Within r2SCAN+U, MgMo2O4 [Fd-3m] is found to have a mass per unit volume of 5.49 g/cm3 and an energy relative to the most stable decomposition products of -4 meV/atom.

Cu2GeTe2S [Cc] was studied in r2SCAN+rVV10, where its mass per unit volume equals 5.77 g/cm3, its energy relative to the most stable decomposition products equals 33 meV/atom and its cohesive energy (E_coh) equals 3.59 eV/atom.

Within r2SCAN, the Th4Si3S(2 0 1) surface [Cmmm] (remark: on (201), with the saddle 0.14 eV below the gas) is found to have an activation barrier Ea for dissociative adsorption of NH3(g) calculated with the r2SCAN functional of 0.00 eV.

RhBe16Sn7Ge8As32 [P2] was studied in HSEsol, where its formation energy per atom equals -0.23 eV/atom.

Within RPBE, the Ir3Si(1 0 1) surface [I4/mcm] (remark: on (101), next to Ir and Si) is found to have a RPBE energy barrier for N2 dissociation from the molecularly adsorbed state of 2.90 eV, an activation barrier Ea for dissociating gaseous N2 on the surface, calculated with the RPBE functional of 2.27 eV, a final-state energy EFS for N2 dissociation (adjacent fragments, RPBE) of 1.60 eV and a RPBE transition-state energy for N2 dissociation of 2.266 eV.

Within r2SCAN+U ΔSCF, scaled to measurement, stillwellite-type BaBPO5 is found to have a predicted lowest Ce³⁺ 4f → 5d excitation energy of 4.47 eV.

Within r2SCAN+rVV10, the (001) surface of SnTe5 [P2/m] is found to have a workfunction of 4.73 eV.

Within r2SCAN+rVV10, from the elastic constants, GeAs2Se4 [R-3m] is found to have a vL (polycrystal) of 3.84 km/s, a S-wave velocity VS of the polycrystalline aggregate of 2.28 km/s and an elastic Debye temperature of 257 K.

The (100) surface of Ti3NbN4 [Pm-3m] was studied in RPBE, where its RPBE Ead(CO) equals -0.846 eV.

the Sr2Pd2Sb(1 0 0) surface [C2/c] was studied in r2SCAN+rVV10, where its workfunction equals 2.48 eV.

Within r2SCAN, Sr2CdO3 [C2/c] is found to have a mass per unit volume of 5.47 g/cm3, an energy relative to the most stable decomposition products of 110 meV/atom and a cohesive energy (E_coh) of 4.49 eV/atom.

W2Si [Fddd] was studied in r2SCAN, where its elongation of the Wulff shape equals 1.05, its equilibrium crystal shape (ECS) flatness equals 1.02, its Wulff area fraction of the main facet family equals 26 %, its area-weighted mean surface energy from the Wulff construction equals 2.749 J/m^2, its E_f of a 5 nm nanoparticle equals 0.149 eV/atom and its Wulff shape sphericity Ψ equals 0.96.

Within r2SCAN, the hexagonal ReB2(10-11) surface [P63/mmc] is found to have a surface energy per unit area of 3.93 J/m^2.

Within r2SCAN, the SnNb2Si(PO4)6(2-1-13) surface [R3] (remark: may be polar) is found to have a surface energy per unit area of 1.36 J/m^2.

the Mg2Mn2Nb2O9(0001) surface [P-3c1] was studied in r2SCAN, where its surface energy per unit area equals 0.95 J/m^2.

Within r2SCAN, La2Si3O9 [P63/m] is found to have a hole polaron level depth (ε_pol − E_VBM) of 2.06 eV and an energy gain upon hole self-trapping of 0.76 eV.

Within r2SCAN, the Ca2PtN2(0 1 3) surface [Immm] is found to have a surface energy per unit area of 1.01 J/m^2.

Within the study of a defect (r2SCAN, against HSE06's band edges), gold in an interstitial position in LaNb7O12 [P21/c] is found to have an E_form (mid-gap Fermi level, growth conditions favoring the defect) of 4.30 eV and a ΔEf of the interstitial (EF at mid-gap, μ of the pure element) of 4.30 eV.

Within r2SCAN, Ti3MoGa2 [Cmmm] is found to have a bulk modulus of 149 GPa.

Fluorine in an interstitial position in PbZr2O2 [I4/mmm] was studied in r2SCAN, where its F–host binding energy for a single guest atom equals 3.26 eV, its relaxation volume of one F interstitial equals 11.7 Å3 and its change in the cell's net magnetic moment due to a single fluorine interstitial equals 0.00 μB.

Within vdW-DF3-opt2, SrSbSe2F [P4/nmm] is found to have a theoretical band gap of 0.00 eV.

the Ruddlesden-Popper Sr3Fe2O6(0 0 1) surface was studied in the study of adsorption in HSE06+D4 (starting from r2SCAN's structures), where its ΔE_ads(OH) at the HSE06-D4 level equals 1.57 eV.

Li3Ba2MgSb4 [P-4m2] was studied in r2SCAN+rVV10, where its atomic volume equals 27.5 Å3/atom.

Ga15AlMo8O48 [Fmm2] was studied in r2SCANh, where its total magnetic moment per atom equals 0.00 μ_B/atom.